Simulation summary

According to transition-state theory on rev-vdW-DF2//r2SCAN+rVV10, HfCl4 adsorbed on a full inhibitor layer of thiophene (bound by thiophene → C4H4S*; 2.7 per nm²), less one molecule per cell, on bare W(110) (1.48 nm² cell, gas at 10 Pa) (remark: not checked against measurements; with estimated vibrations) has a base-10 logarithm of the equilibrium fractional coverage of the intact adsorbate at 250 °C, without reactions of 0.0.
At the transition-state theory on optB88-vdW//r2SCAN+rVV10 level, tricarbonyl(2,3-dimethylbutadiene)ruthenium adsorbed on a full inhibitor layer of aniline (bound by aniline → C6H6N* + ½ H2; 4.5 per nm²), less one molecule per cell, on pristine (100) surface of TiN (1.78 nm² supercell, gas pressure 10 Pa) (remark: not checked against measurements; with estimated vibrations) shows a base-10 logarithm of the equilibrium fractional coverage of the intact adsorbate at 250 °C, without reactions of -8.9.
At the transition-state theory on r2SCAN+rVV10 level, tricarbonyl(1,3-cyclohexadiene)ruthenium adsorbed on a full inhibitor layer of trimethoxy(propyl)silane (bound by Si(nPr)(OMe)3 + H* → SiC5H13O2* + CH4O; 2.8 per nm²) on amorphous SiO2 surface with an OH density of 4.1 nm⁻² (1.45 nm² supercell, gas pressure 10 Pa) (remark: not checked against measurements; one patch of a glass that a learned potential made; the slab has a lower form; with estimated vibrations) shows a base-10 logarithm of the equilibrium fractional coverage of the intact adsorbate at 250 °C, without reactions of -9.2.
According to transition-state theory on rev-vdW-DF2//r2SCAN+rVV10, bis(ethylcyclopentadienyl)ruthenium adsorbed on a full inhibitor layer of methanesulfonic acid (bound by MeSO3H → CH3SO3* + ½ H2; 5.4 per nm²), less one molecule per cell, on clean Cu(111) (1.48 nm² supercell, gas pressure 10 Pa) (remark: not checked against measurements; the reference layer relaxed to a lower form; with estimated vibrations) has a base-10 logarithm of the equilibrium fractional coverage of the intact adsorbate at 250 °C, without reactions of -8.3.
At the transition-state theory on optB88-vdW//r2SCAN+rVV10 level, HCOOH adsorbed on NH2/NH-terminated amorphous Si3N4 (4.3 NH2/nm², 4.3 NH/nm²) (1.16 nm² supercell, gas pressure 10 Pa) (remark: not checked against measurements; one patch of a glass that a learned potential made; the slab has a lower form) shows a base-10 logarithm of the equilibrium fractional coverage of the intact adsorbate at 250 °C, without reactions of -3.8.
According to transition-state theory on rev-vdW-DF2//r2SCAN+rVV10, WCl5 adsorbed on a full inhibitor layer of acetic acid (bound by AcOH + OH* → C2H3O2* + H2O; 5.4 per nm²) on amorphous Al2O3 surface with an OH density of 7.2 nm⁻² (1.11 nm² supercell, gas pressure 10 Pa) (remark: not checked against measurements; one patch of a glass that a learned potential made; the reference layer relaxed to a lower form; the slab has a lower form; with estimated vibrations) has a base-10 logarithm of the equilibrium fractional coverage of the intact adsorbate at 400 °C, without reactions of -7.1.
At the transition-state theory on HSE06-D3(BJ)//r2SCAN+rVV10 level, TiCl4 adsorbed on amorphous HfO2 surface with an OH density of 6.7 nm⁻² (1.19 nm² supercell, gas pressure 10 Pa) (remark: not checked against measurements; includes a surface proton's move; one patch of a glass that a learned potential made; the adsorbed molecule has a nearly broken bond) shows a base-10 logarithm of the equilibrium fractional coverage of the intact adsorbate at 250 °C, without reactions of 0.0.
At the transition-state theory on rev-vdW-DF2//r2SCAN+rVV10 level, tetrakis(dimethylamido)hafnium adsorbed on a full inhibitor layer of benzaldehyde (bound by benzaldehyde → C7H5O* + ½ H2; 2.5 per nm²) on clean Ru(0001) (1.57 nm² supercell, gas pressure 10 Pa) (remark: not checked against measurements; with estimated vibrations) shows a base-10 logarithm of the equilibrium fractional coverage of the intact adsorbate at 250 °C, without reactions of -8.6.
According to transition-state theory on optB88-vdW//r2SCAN+rVV10, MoCl5 adsorbed on a full inhibitor layer of 1,3-dimethylimidazol-2-ylidene (bound by IMe → C5H7N2* + ½ H2; 2.6 per nm²) on clean Mo(110) (1.54 nm² supercell, gas pressure 10 Pa) (remark: not checked against measurements; with estimated vibrations) has a base-10 logarithm of the equilibrium fractional coverage of the intact adsorbate at 400 °C, without reactions of 0.0.
At the transition-state theory on HSE06-D3(BJ)//r2SCAN+rVV10 level, Ge2H6 adsorbed on Si(100)-(2×1), with one H on each dimer atom (1.18 nm² cell, gas at 10 Pa) (remark: not checked against measurements) shows a base-10 logarithm of the equilibrium fractional coverage of the intact adsorbate at 250 °C, without reactions of -7.4.
At the transition-state theory on HSE06-D3(BJ)//r2SCAN+rVV10 level, pyridine adsorbed on amorphous TiO2 surface with an OH density of 4.1 nm⁻² (1.46 nm² supercell, gas pressure 10 Pa) (remark: not checked against measurements; one patch of a glass that a learned potential made) shows a base-10 logarithm of the equilibrium fractional coverage of the intact adsorbate at 250 °C, without reactions of -0.4.